{"compound": "K2SrMgBi2", "space_group": "Pmc21", "method": "r2SCAN+rVV10", "Mg NQCC (absolute value) [MHz]": 3.48, "frequency of the uppermost Mg NQR line [MHz]": 0.954}
{"compound": "Ba₃FeS₅", "space_group": "Pnma", "method": "r2SCAN+rVV10", "net magnetic moment μ [μ_B/atom]": 0.44}